| formula | symmetry | theory | computed direct band gap [eV] | observed |
|---|---|---|---|---|
| SiGe | I-4m2 | GFN1-xTB (tight binding) | 0.413 | - |
| CsMgF3 | Pm-3m | SCAN | 7.971 | - |
| Ge1 O8 Si2 Zr1 | C2/m, no. 12 | GW (G₀W₀@PBE) | 5.003 | - |
| Nb1 O4 Sb1 | Pnna, no. 52 | HSE06@PBE | 3.945 | Nb1 O4 Sb1 (Pna21): band gap 3.1 eV (powder) |